Q: What does rev-vdW-DF2 give for an ordered monolayer of the carboxylic acid C7H6O2 (R-COOH → RCOO* + ½ H2, R = phenyl) on bare RuAl(110) (remark: this kind of calculation missed its lab check; r2SCAN+rVV10's magnetism here may be an artefact; at one density or more, a carboxylate has bent over, and binds through its carbon too; at one density or more, a ring has leant over, and binds through its carbons)?
A: The grafting density that minimizes the energy per molecule (candidates 3.19 and 3.99) is 3.19 molecules/nm².